Simulation summary

zinc-blende ZnS (space group F-43m), P on S's site, charge +3 by DFT-r2SCAN (remark: such values missed their lab check, which had only other elements) => initial-state Zn 2p core-level binding-energy shift relative to the perfect crystal (single atom 4.1 Å from the defect center, lower value of the 2 inequivalent sites at that distance) 1.01 eV, initial-state Zn 2p core-level binding energy shift relative to the pristine crystal for an atom 4.1 Å from the defect center (higher value of 2 inequivalent site types at that distance) 1.12 eV, S 2p XPS binding energy shift from the pristine host (initial-state approximation, one atom 4.4 Å away from the defect center) 1.04 eV, S 2p XPS binding energy shift from the pristine host (initial-state approximation, one atom 4.5 Å away from the defect center) 1.05 eV, Zn 2p XPS binding energy shift from the pristine host (initial-state approximation, one atom 5.7 Å away from the defect center) 1.38 eV